Relaxed structures from a DFT study of interstitial C near the interface of Al2O3 on 4H-SiC(0001)

They can include metastable forms and reference structures, such as a clean host or a free molecule. Learned potentials proposed many of the starting structures, and made any amorphous part.

A periodic cell (Al50C76H4O81Si75, charge +1, net moment 1 μB), relaxed in r2SCAN:
286
Lattice="11.0974 0 0 -0.4268 11.0892 0 0.2194 0.2714 24.2736" pbc="T T T"
C 8.163 0.803 0.108
C 10.309 3.083 0.207
C 7.298 3.749 0.202
C 4.267 4.441 0.163
C 6.47 6.659 0.21
C 0.421 8.213 0.184
C 8.66 8.922 0.241
C 5.576 9.635 0.152
C 0.039 0.102 0.27
C 5.16 1.522 0.3
C 3.418 7.518 0.26
C 2.574 10.482 0.258
C 2.198 2.341 0.363
C 1.277 5.239 0.36
C 9.443 5.983 0.409
Si 4.727 6.192 0.745
Si 6.471 0.271 0.782
Si 8.59 2.525 0.776
Si 5.593 3.274 0.828
Si 1.688 7.022 0.836
Si 6.876 8.407 0.766
Si 0.853 9.91 0.844
Si 8.983 10.691 0.836
Si 0.442 1.848 0.867
Si 7.715 5.452 0.885
Si 3.917 9.217 0.863
Si 3.477 1.078 0.964
Si 2.624 4.06 0.985
Si 10.687 4.742 1.026
Si 9.895 7.707 0.957
C 6.457 0.307 2.71
C 8.586 2.531 2.716
C 5.589 3.275 2.74
C 4.726 6.232 2.692
C 6.89 8.448 2.693
C 3.891 9.222 2.733
C 0.888 9.952 2.734
C 9.007 10.68 2.74
C 3.46 1.069 2.813
C 0.476 1.821 2.766
C 2.606 4.035 2.838
C 7.72 5.476 2.776
C 1.736 6.985 2.758
C 9.856 7.721 2.813
C 10.702 4.745 2.859
Si 5.172 7.957 3.331
Si 2.182 8.744 3.324
Si 1.74 0.578 3.393
Si 9.855 1.314 3.38
Si 6.88 2.036 3.352
Si 3.901 2.799 3.425
Si 0.897 3.525 3.446
Si 8.985 4.242 3.42
Si 6.008 5 3.374
Si 3.042 5.767 3.387
Si 0.023 6.485 3.401
Si 8.137 7.211 3.382
Si 10.282 9.454 3.388
Si 7.302 10.171 3.358
Si 4.335 10.922 3.391
C 2.191 8.785 5.193
C 1.744 0.586 5.287
C 9.859 1.313 5.287
C 6.875 2.039 5.268
C 3.888 2.794 5.317
C 0.903 3.53 5.33
C 9.009 4.257 5.317
C 6.012 4.999 5.279
C 3.026 5.776 5.31
C 0.007 6.487 5.28
C 8.128 7.217 5.279
C 5.162 7.957 5.251
C 10.281 9.451 5.286
C 7.297 10.169 5.266
C 4.32 10.917 5.287
Si 1.729 7.074 5.661
Si 6.452 0.314 5.902
Si 3.459 1.054 5.915
Si 0.466 1.803 5.928
Si 8.572 2.532 5.921
Si 5.605 3.274 5.917
Si 2.603 4.027 5.944
Si 10.725 4.758 5.944
Si 7.725 5.489 5.917
Si 4.758 6.24 5.914
Si 9.82 7.729 5.9
Si 6.858 8.452 5.904
Si 3.893 9.187 5.893
Si 0.887 9.958 5.893
Si 8.995 10.678 5.907
C 1.392 7.325 7.436
C 6.439 0.296 7.791
C 3.467 1.008 7.803
C 0.473 1.8 7.819
C 8.57 2.525 7.814
C 5.618 3.255 7.81
C 2.642 3.943 7.84
C 10.745 4.755 7.847
C 7.769 5.473 7.805
C 4.855 6.178 7.808
C 9.742 7.729 7.786
C 6.834 8.443 7.799
C 3.871 9.138 7.808
C 0.876 9.968 7.791
C 8.988 10.674 7.798
C 2.131 6.582 8.227
Si 8.129 0.798 8.44
Si 5.174 1.529 8.428
Si 0.246 8.335 8.442
Si 8.508 8.96 8.44
Si 10.692 11.176 8.436
Si 2.204 2.223 8.457
Si 10.269 3.007 8.451
Si 7.314 3.773 8.465
Si 4.354 4.471 8.463
Si 9.444 5.989 8.464
Si 6.521 6.695 8.46
Si 5.583 9.674 8.456
Si 2.598 10.385 8.458
Si 1.328 4.998 8.64
Si 3.722 7.42 8.552
C 8.114 0.78 10.335
C 5.171 1.54 10.3
C 10.263 2.975 10.334
C 9.459 5.989 10.334
C 6.477 6.699 10.345
C 0.468 8.148 10.3
C 8.562 8.937 10.316
C 10.72 11.109 10.318
C 2.2 2.25 10.366
C 7.315 3.792 10.384
C 4.324 4.477 10.363
C 3.506 7.435 10.416
C 5.584 9.658 10.364
C 2.607 10.397 10.358
C 1.31 5.126 10.489
Si 0.471 1.748 10.919
Si 8.545 2.496 10.915
Si 0.902 9.867 10.95
Si 8.988 10.653 10.918
Si 6.406 0.296 10.987
Si 3.488 1.038 10.967
Si 5.617 3.249 10.95
Si 2.635 3.955 11.01
Si 10.659 4.699 11.006
Si 4.798 6.192 11.001
Si 1.754 6.899 10.955
Si 9.842 7.713 10.969
Si 6.869 8.423 11.008
Si 3.892 9.172 10.995
Si 7.782 5.537 11.054
H 0.507 1.707 12.391
H 4.785 6.152 12.49
O 9.067 10.727 12.548
O 6.197 0.368 12.62
O 3.625 1.125 12.638
O 8.426 2.436 12.573
O 5.591 3.167 12.618
O 10.519 4.655 12.578
O 1.825 6.89 12.616
O 9.741 7.891 12.614
O 6.896 8.3 12.605
O 3.782 9.273 12.634
O 0.882 9.647 12.584
O 2.78 3.977 12.677
O 7.961 5.723 12.677
Al 4.266 10.841 13.507
Al 3.984 2.856 13.606
Al 8.093 7.426 13.568
Al 6.896 2.32 13.749
Al 9.332 4.056 13.713
Al 1.99 8.472 13.689
Al 10.178 9.412 13.704
Al 9.574 1.016 13.771
Al 2.567 5.401 13.969
O 10.33 2.59 14.146
O 10.519 11.106 14.389
O 7.967 1.006 14.611
O 5.117 1.876 14.638
O 7.715 3.744 14.607
O 8.693 8.907 14.617
O 2.706 10.147 14.603
O 2.874 7.07 14.728
O 3.941 4.372 14.756
O 0.461 8.711 14.775
O 2.065 1.727 14.852
Al 1.125 11.099 14.879
O 1.257 4.563 14.965
Al 0.709 2.818 15.062
O 9.748 5.195 15.08
O 5.173 10.414 15.131
O 7.618 6.814 15.244
Al 7.915 5.126 15.746
Al 6.686 11.162 15.784
Al 0.126 5.499 15.989
Al 3.832 9.604 16.064
Al 8.145 8.379 16.225
Al 4.742 1.383 16.278
Al 4.447 4.406 16.441
Al 2.843 7.162 16.492
O 10.969 2.394 16.63
O 0.982 6.883 16.646
Al 0.376 8.612 16.607
O 0.598 10.698 16.604
O 6.238 4.388 16.761
O 4.531 7.993 16.818
O 2.313 8.883 16.843
O 6.405 1.377 16.892
O 7.373 10.008 16.905
O 3.482 11.112 17.019
O 4.06 2.784 17.149
O 9.705 8.459 17.144
O 8.867 5.058 17.334
O 3.254 5.538 17.272
Al 0.24 0.955 17.572
O 0.334 4.707 17.64
Al 6.855 2.945 17.692
Al 10.031 3.572 17.746
O 7.289 7.445 17.715
Al 1.925 10.453 17.846
O 8.533 2.611 18.073
Al 5.625 7.776 18.202
O 1.857 1.113 18.366
Al 1.866 5.188 18.408
Al 8.638 6.478 18.365
O 9.666 11.215 18.541
Al 3.277 2.137 18.594
O 0.58 9.075 18.602
Al 7.114 10.309 18.683
O 5.536 9.481 18.878
Al 9.897 9.083 18.966
O 10.635 2.606 19.217
O 2.374 3.577 19.203
O 2.687 10.013 19.347
Al 9.148 1.455 19.389
O 6.165 3.46 19.35
O 9.822 7.245 19.416
O 7.364 0.812 19.546
O 4.6 1.195 19.468
O 5.353 6.457 19.506
O 8.184 9.301 19.606
O 1.686 6.454 19.674
Al 4.304 10.476 19.658
O 8.127 5.518 19.774
Al 1.78 8.427 19.817
Al 6.468 5.116 19.937
Al 1.006 2.851 20.103
Al 5.921 2.047 20.446
O 3.384 8.141 20.585
Al 9.43 6.295 20.919
O 10.208 9.704 20.941
O 1.518 1.378 21.02
Al 4.422 6.899 21.047
O 9.614 1.167 21.185
O 0.666 4.195 21.171
Al 1.501 5.825 21.416
Al 8.515 9.194 21.398
O 4.513 10.341 21.422
Al 11.155 0.273 21.468
O 1.367 9.097 21.504
O 4.421 2.569 21.59
O 3.415 5.482 21.591
O 11.019 6.852 21.729
O 8.285 7.406 21.715
O 7.202 2.346 21.784
O 6.433 5.151 21.777
O 5.727 7.889 21.839
O 9.243 4.697 22.011
Al 3.026 9.344 22.016
O 7.27 10.372 21.953
Al 2.98 1.456 22.106
Al 8.26 0.952 22.366
Al 7.651 3.964 22.507
Al -0.012 8.535 22.5
Al 5.755 9.61 22.462
Al 3.938 4.077 22.599
Al 6.879 6.793 22.554
Al 10.837 4.206 22.717
O 2.749 10.976 23.011
O 0.377 0.407 23.122
O 3.513 8.052 23.105
O 9.364 9.176 23.104
O 2.6 2.831 23.163
O 1.224 5.259 23.207
H 5.353 1.787 23.48
H 9.712 6.297 23.594

A periodic cell (Al50C76H4O81Si75, charge +1, net moment 1 μB), relaxed in r2SCAN:
286
Lattice="11.0974 0 0 -0.4268 11.0892 0 0.2194 0.2714 24.2736" pbc="T T T"
C 8.151 0.804 0.107
C 0.014 0.121 0.232
C 10.3 3.09 0.218
C 7.292 3.747 0.206
C 4.263 4.436 0.168
C 6.468 6.655 0.214
C 3.415 7.512 0.248
C 0.416 8.204 0.166
C 8.663 8.918 0.248
C 5.581 9.629 0.153
C 2.565 10.478 0.234
C 5.152 1.516 0.304
C 2.192 2.336 0.363
C 1.272 5.228 0.355
C 9.44 5.982 0.42
Si 4.725 6.185 0.749
Si 6.465 0.267 0.786
Si 8.583 2.525 0.781
Si 5.589 3.268 0.832
Si 1.684 7.008 0.811
Si 6.88 8.399 0.772
Si 3.92 9.21 0.844
Si 0.82 9.927 0.769
Si 8.971 10.693 0.832
Si 0.431 1.853 0.866
Si 7.712 5.448 0.893
Si 3.469 1.068 0.96
Si 2.62 4.053 0.988
Si 10.685 4.746 1.044
Si 9.9 7.7 0.968
C 0.827 9.991 2.632
C 6.442 0.294 2.718
C 8.579 2.527 2.721
C 5.585 3.264 2.745
C 4.726 6.22 2.704
C 1.741 6.976 2.736
C 6.896 8.437 2.701
C 3.883 9.202 2.728
C 8.987 10.681 2.736
C 3.452 1.049 2.816
C 0.463 1.825 2.764
C 2.602 4.026 2.84
C 7.72 5.471 2.785
C 9.875 7.709 2.834
C 10.707 4.758 2.882
Si 2.115 8.77 3.126
Si 5.182 7.938 3.338
Si 1.72 0.578 3.373
Si 9.844 1.311 3.382
Si 6.874 2.024 3.358
Si 3.898 2.781 3.425
Si 8.986 4.238 3.427
Si 6.01 4.986 3.384
Si 3.038 5.759 3.402
Si 8.155 7.2 3.398
Si 10.259 9.457 3.373
Si 7.291 10.164 3.363
Si 4.321 10.895 3.402
Si 0.893 3.522 3.451
Si 0.066 6.494 3.458
C 1.845 9.016 4.899
C 1.719 0.604 5.282
C 9.848 1.305 5.29
C 6.873 2.016 5.274
C 3.903 2.731 5.314
C 0.903 3.519 5.333
C 9.006 4.239 5.319
C 6.031 4.968 5.289
C 3.08 5.663 5.308
C 8.193 7.188 5.297
C 5.269 7.893 5.261
C 10.207 9.457 5.281
C 7.282 10.156 5.274
C 4.314 10.858 5.309
C 0.091 6.475 5.354
C 2.584 8.3 5.711
Si 6.454 0.301 5.921
Si 3.455 1.01 5.93
Si 0.445 1.814 5.939
Si 8.567 2.52 5.932
Si 5.61 3.247 5.926
Si 2.627 3.946 5.947
Si 7.735 5.472 5.932
Si 4.781 6.19 5.937
Si 9.882 7.707 5.937
Si 6.94 8.42 5.925
Si 0.718 10.059 5.928
Si 8.956 10.682 5.921
Si 10.709 4.732 5.958
Si 1.776 6.712 6.11
Si 4.161 9.149 6.052
C 6.453 0.286 7.81
C 3.466 1.022 7.809
C 0.479 1.765 7.823
C 8.571 2.511 7.821
C 5.612 3.254 7.813
C 2.62 3.975 7.836
C 10.72 4.719 7.842
C 7.741 5.476 7.814
C 4.759 6.207 7.826
C 9.875 7.695 7.811
C 6.89 8.425 7.819
C 0.918 9.879 7.786
C 9.005 10.653 7.808
C 1.764 6.879 7.941
C 3.944 9.16 7.904
Si 5.181 1.527 8.439
Si 10.721 11.123 8.447
Si 8.145 0.786 8.455
Si 2.196 2.251 8.461
Si 10.279 2.987 8.456
Si 7.313 3.767 8.47
Si 4.333 4.475 8.461
Si 1.324 5.163 8.531
Si 9.443 5.973 8.462
Si 6.472 6.697 8.476
Si 3.491 7.418 8.513
Si 0.475 8.151 8.47
Si 8.591 8.922 8.457
Si 5.644 9.662 8.521
Si 2.625 10.398 8.46
C 8.127 0.773 10.346
C 5.18 1.536 10.307
C 10.274 2.972 10.334
C 9.463 5.989 10.33
C 8.584 8.926 10.331
C 10.736 11.099 10.323
C 2.203 2.259 10.365
C 7.322 3.786 10.383
C 4.329 4.474 10.354
C 1.33 5.173 10.411
C 6.473 6.693 10.36
C 3.471 7.425 10.396
C 0.492 8.149 10.357
C 5.609 9.649 10.408
C 2.615 10.401 10.36
Si 0.48 1.746 10.918
Si 8.556 2.494 10.916
Si 5.621 3.252 10.946
Si 9.003 10.645 10.925
Si 6.418 0.294 11.007
Si 3.493 1.045 10.97
Si 2.63 3.978 10.979
Si 10.688 4.71 10.973
Si 4.777 6.199 10.983
Si 1.757 6.9 10.994
Si 9.865 7.709 10.981
Si 6.889 8.41 11.027
Si 3.892 9.155 10.987
Si 0.915 9.865 10.968
Si 7.792 5.528 11.054
H 0.513 1.693 12.39
H 4.754 6.161 12.473
O 6.195 0.368 12.635
O 3.629 1.132 12.641
O 8.429 2.436 12.571
O 5.597 3.18 12.614
O 10.573 4.662 12.551
O 9.758 7.885 12.63
O 6.921 8.273 12.621
O 3.772 9.261 12.632
O 0.897 9.67 12.608
O 9.079 10.73 12.555
O 2.772 3.995 12.652
O 8.007 5.69 12.683
O 1.832 6.86 12.653
Al 4.259 10.836 13.504
Al 3.989 2.882 13.593
Al 8.126 7.42 13.581
Al 9.343 4.106 13.68
Al 2.005 8.482 13.704
Al 10.182 9.428 13.712
Al 9.575 1.042 13.768
Al 6.901 2.342 13.758
Al 2.559 5.428 13.947
O 10.33 2.622 14.132
O 10.511 11.126 14.403
O 7.971 1.021 14.616
O 5.124 1.915 14.64
O 7.729 3.759 14.602
O 8.706 8.91 14.626
O 2.715 10.155 14.611
O 3.936 4.394 14.739
O 2.886 7.094 14.738
O 0.469 8.73 14.785
O 2.061 1.73 14.854
Al 1.122 11.102 14.875
Al 0.709 2.831 15.049
O 1.262 4.576 14.961
O 9.754 5.232 15.061
O 5.168 10.438 15.137
O 7.617 6.821 15.249
Al 7.921 5.134 15.739
Al 6.689 11.175 15.785
Al 0.131 5.513 15.979
Al 3.835 9.615 16.073
Al 8.145 8.386 16.228
Al 4.741 1.39 16.267
Al 4.445 4.414 16.424
Al 2.85 7.173 16.497
O 10.964 2.401 16.619
Al 0.38 8.621 16.613
O 0.6 10.7 16.607
O 0.988 6.893 16.651
O 6.237 4.397 16.753
O 4.538 8.005 16.822
O 6.402 1.384 16.892
O 2.32 8.893 16.86
O 7.371 10.014 16.905
O 3.483 11.124 17.03
O 4.06 2.793 17.14
O 9.705 8.462 17.149
O 8.873 5.064 17.323
O 3.259 5.547 17.27
Al 0.236 0.962 17.558
O 0.334 4.714 17.631
Al 6.85 2.954 17.683
Al 10.031 3.578 17.733
O 7.291 7.451 17.721
Al 1.924 10.465 17.852
O 8.528 2.62 18.061
Al 5.627 7.781 18.205
O 1.851 1.128 18.36
Al 1.866 5.194 18.398
Al 8.64 6.479 18.36
O 9.666 11.224 18.537
Al 3.277 2.146 18.583
O 0.577 9.077 18.606
Al 7.112 10.314 18.682
O 5.535 9.486 18.882
Al 9.894 9.08 18.963
O 10.629 2.618 19.209
O 2.374 3.586 19.197
O 6.164 3.463 19.345
Al 9.14 1.465 19.373
O 9.818 7.246 19.419
O 2.674 10.034 19.365
O 7.356 0.819 19.541
O 4.594 1.202 19.47
O 5.355 6.458 19.508
O 8.185 9.309 19.608
O 1.685 6.453 19.674
Al 4.3 10.483 19.656
O 8.128 5.514 19.768
Al 1.781 8.423 19.81
Al 6.468 5.117 19.935
Al 1.004 2.854 20.087
Al 5.922 2.05 20.438
O 3.396 8.148 20.565
Al 9.423 6.286 20.916
O 10.21 9.702 20.948
O 1.516 1.38 21.004
Al 4.421 6.9 21.045
O 9.597 1.172 21.161
O 0.662 4.186 21.172
Al 11.14 0.285 21.438
Al 1.495 5.815 21.411
Al 8.514 9.193 21.398
O 4.518 10.343 21.422
O 1.368 9.064 21.505
O 4.418 2.577 21.587
O 3.411 5.486 21.596
O 11.009 6.832 21.729
O 8.285 7.404 21.716
O 7.194 2.346 21.785
O 6.432 5.151 21.778
O 5.73 7.888 21.839
O 9.236 4.69 22.014
Al 3.027 9.343 21.998
O 7.272 10.371 21.955
Al 2.978 1.464 22.087
Al 8.259 0.955 22.359
Al 7.644 3.961 22.51
Al -0.022 8.514 22.488
Al 5.757 9.608 22.459
Al 3.934 4.078 22.6
Al 6.879 6.79 22.556
Al 10.831 4.199 22.719
O 2.731 10.978 22.987
O 0.299 0.498 23.092
O 3.522 8.054 23.093
O 9.365 9.17 23.111
O 2.601 2.824 23.165
O 1.22 5.244 23.207
H 5.348 1.782 23.483
H 9.713 6.291 23.606

A periodic cell (Al50C76H4O81Si75, charge +1, net moment 1 μB), relaxed in r2SCAN:
286
Lattice="11.0974 0 0 -0.4268 11.0892 0 0.2194 0.2714 24.2736" pbc="T T T"
C 8.178 0.788 0.135
C 2.632 10.507 0.117
C 0.027 0.131 0.225
C 10.307 3.093 0.221
C 7.312 3.744 0.213
C 4.278 4.437 0.176
C 6.482 6.65 0.225
C 0.441 8.21 0.206
C 5.586 9.62 0.178
C 5.185 1.521 0.3
C 3.425 7.513 0.256
C 8.676 8.911 0.266
C 2.209 2.341 0.353
C 1.282 5.232 0.373
C 9.455 5.992 0.436
Si 0.931 9.954 0.57
Si 6.481 0.258 0.801
Si 8.596 2.516 0.796
Si 5.608 3.271 0.839
Si 4.736 6.184 0.759
Si 6.887 8.391 0.791
Si 3.496 1.081 0.932
Si 0.445 1.871 0.866
Si 7.725 5.444 0.903
Si 1.708 7.002 0.855
Si 3.914 9.204 0.865
Si 8.999 10.672 0.861
Si 2.634 4.052 0.995
Si 9.907 7.711 0.999
Si 10.691 4.747 1.054
C 1.075 10.412 2.339
C 6.444 0.279 2.727
C 8.581 2.503 2.735
C 5.603 3.263 2.749
C 4.726 6.207 2.709
C 6.891 8.425 2.721
C 3.505 1.083 2.796
C 0.438 1.892 2.772
C 2.612 3.985 2.846
C 7.712 5.446 2.792
C 1.751 6.849 2.769
C 3.847 9.18 2.765
C 9.025 10.65 2.78
C 10.685 4.75 2.888
C 9.832 7.661 2.861
C 0.766 9.426 3.155
Si 1.77 0.798 3.407
Si 9.849 1.3 3.418
Si 6.874 2.012 3.375
Si 3.93 2.793 3.438
Si 8.974 4.216 3.446
Si 6.007 4.98 3.397
Si 3.056 5.689 3.423
Si 8.113 7.161 3.425
Si 5.176 7.928 3.361
Si 7.286 10.154 3.392
Si 4.316 10.888 3.42
Si 0.882 3.555 3.474
Si 0.034 6.452 3.485
Si 2.275 8.455 3.504
Si 10.093 9.338 3.594
C 1.73 0.541 5.271
C 9.845 1.282 5.316
C 6.86 2.012 5.285
C 3.884 2.755 5.32
C 0.891 3.5 5.347
C 8.986 4.227 5.332
C 6 4.976 5.297
C 3.029 5.713 5.319
C 8.129 7.183 5.318
C 5.158 7.93 5.277
C 7.28 10.147 5.295
C 4.299 10.883 5.306
C 0.035 6.459 5.361
C 2.191 8.637 5.361
C 10.215 9.405 5.423
Si 6.432 0.29 5.931
Si 3.45 1.028 5.934
Si 8.555 2.507 5.949
Si 5.594 3.251 5.937
Si 7.703 5.461 5.949
Si 4.735 6.209 5.942
Si 6.856 8.422 5.941
Si 0.878 9.892 5.932
Si 0.452 1.772 5.953
Si 2.605 3.988 5.958
Si 10.695 4.724 5.972
Si 1.746 6.918 5.989
Si 9.825 7.665 5.994
Si 3.898 9.159 5.959
Si 8.959 10.661 5.983
C 6.426 0.284 7.815
C 3.443 1.028 7.813
C 0.465 1.761 7.83
C 8.553 2.506 7.835
C 5.593 3.256 7.821
C 2.601 3.986 7.838
C 10.7 4.72 7.848
C 7.717 5.471 7.827
C 4.734 6.211 7.829
C 6.854 8.423 7.827
C 3.879 9.161 7.841
C 0.893 9.893 7.817
C 8.978 10.655 7.848
C 1.745 6.928 7.858
C 9.842 7.681 7.851
Si 5.157 1.527 8.442
Si 8.116 0.783 8.474
Si 2.176 2.261 8.464
Si 10.266 2.986 8.46
Si 7.293 3.764 8.48
Si 4.312 4.483 8.462
Si 1.313 5.203 8.488
Si 9.419 5.964 8.482
Si 6.443 6.696 8.482
Si 3.454 7.434 8.481
Si 0.458 8.162 8.475
Si 8.556 8.919 8.475
Si 5.583 9.651 8.487
Si 2.594 10.399 8.469
Si 10.706 11.12 8.457
C 5.158 1.539 10.311
C 10.256 2.973 10.338
C 9.44 5.984 10.345
C 8.556 8.926 10.346
C 10.714 11.104 10.336
C 8.1 0.774 10.362
C 2.183 2.266 10.37
C 7.303 3.786 10.392
C 4.312 4.477 10.354
C 1.314 5.19 10.384
C 6.45 6.692 10.367
C 3.443 7.431 10.374
C 0.469 8.152 10.364
C 5.571 9.644 10.389
C 2.595 10.41 10.369
Si 0.461 1.749 10.925
Si 8.537 2.495 10.923
Si 5.603 3.254 10.947
Si 8.981 10.647 10.934
Si 6.388 0.286 11.002
Si 3.472 1.051 10.975
Si 2.61 3.988 10.968
Si 10.677 4.713 10.969
Si 4.748 6.206 10.973
Si 1.737 6.906 10.986
Si 9.843 7.709 10.986
Si 6.857 8.412 11.027
Si 3.862 9.153 10.98
Si 0.893 9.872 10.971
Si 7.769 5.528 11.064
H 0.497 1.702 12.398
H 4.712 6.176 12.465
O 6.168 0.341 12.631
O 3.614 1.137 12.649
O 8.421 2.447 12.581
O 5.588 3.181 12.616
O 2.756 4.001 12.645
O 10.576 4.66 12.551
O 1.821 6.859 12.648
O 9.741 7.887 12.636
O 6.896 8.279 12.625
O 3.738 9.246 12.632
O 0.88 9.679 12.615
O 9.069 10.733 12.565
O 7.991 5.693 12.693
Al 4.242 10.823 13.5
Al 3.982 2.883 13.586
Al 8.109 7.429 13.58
Al 9.34 4.109 13.678
Al 2.008 8.481 13.69
Al 10.174 9.431 13.71
Al 9.566 1.045 13.773
Al 6.893 2.357 13.768
Al 2.55 5.428 13.936
O 10.32 2.624 14.146
O 10.497 11.127 14.419
O 7.958 1.027 14.615
O 5.123 1.928 14.646
O 7.726 3.765 14.611
O 8.7 8.915 14.629
O 2.716 10.154 14.619
O 3.926 4.393 14.735
O 2.88 7.091 14.733
O 0.472 8.736 14.784
O 2.05 1.716 14.868
Al 1.113 11.087 14.871
O 1.259 4.571 14.962
Al 0.706 2.825 15.053
O 9.75 5.238 15.063
O 5.161 10.443 15.144
O 7.613 6.829 15.255
Al 7.921 5.142 15.738
Al 6.686 11.174 15.785
Al 0.131 5.512 15.975
Al 3.835 9.611 16.078
Al 8.152 8.389 16.23
Al 4.737 1.381 16.264
Al 4.438 4.407 16.418
Al 2.852 7.167 16.491
O 10.968 2.398 16.631
Al 0.386 8.621 16.606
O 0.605 10.681 16.611
O 0.988 6.892 16.651
O 6.227 4.397 16.754
O 4.542 7.994 16.814
O 6.396 1.379 16.897
O 2.326 8.885 16.872
O 7.385 10.02 16.905
O 3.489 11.116 17.049
O 4.055 2.787 17.14
O 9.714 8.464 17.153
O 8.863 5.058 17.327
O 3.256 5.543 17.269
Al 0.242 0.945 17.544
O 0.327 4.717 17.63
Al 6.852 2.954 17.67
Al 10.026 3.575 17.734
O 7.304 7.454 17.727
Al 1.928 10.454 17.867
O 8.528 2.606 18.049
Al 5.634 7.772 18.194
O 1.847 1.119 18.361
Al 1.861 5.197 18.392
Al 8.647 6.474 18.363
O 9.679 11.231 18.548
Al 3.27 2.143 18.579
O 0.586 9.078 18.622
Al 7.124 10.309 18.682
O 5.545 9.481 18.857
Al 9.903 9.07 18.963
O 10.606 2.648 19.233
O 2.367 3.586 19.192
O 6.185 3.456 19.343
Al 9.143 1.47 19.376
O 9.826 7.242 19.424
O 2.686 10.031 19.386
O 7.356 0.812 19.55
O 4.587 1.207 19.488
O 5.372 6.448 19.504
O 8.201 9.314 19.619
Al 4.321 10.486 19.635
O 1.684 6.449 19.679
O 8.142 5.51 19.776
Al 1.787 8.413 19.818
Al 6.483 5.107 19.936
Al 0.993 2.87 20.087
Al 5.947 2.043 20.433
O 3.406 8.125 20.558
Al 9.433 6.282 20.92
O 1.519 1.396 20.997
Al 4.442 6.888 21.036
O 10.231 9.69 20.965
O 9.605 1.16 21.163
O 0.676 4.193 21.187
Al 11.154 0.284 21.42
Al 1.512 5.816 21.42
Al 8.533 9.187 21.408
O 4.589 10.297 21.382
O 1.393 9.057 21.528
O 4.45 2.612 21.578
O 3.423 5.49 21.602
O 11.02 6.83 21.738
O 8.297 7.4 21.724
O 7.215 2.334 21.796
O 6.445 5.14 21.783
O 5.738 7.866 21.854
Al 3.014 1.506 22.033
O 9.247 4.694 22.023
Al 3.075 9.338 21.961
O 7.302 10.357 21.988
Al 8.282 0.944 22.377
Al 7.66 3.952 22.516
Al -0.008 8.502 22.493
Al 5.783 9.59 22.474
Al 3.96 4.09 22.606
Al 6.894 6.777 22.566
Al 10.842 4.211 22.729
O 2.846 11.022 22.881
O 0.289 0.499 23.083
O 3.522 8.066 23.106
O 9.388 9.153 23.13
O 2.62 2.829 23.155
O 1.231 5.254 23.223
H 5.395 1.787 23.479
H 9.723 6.309 23.621
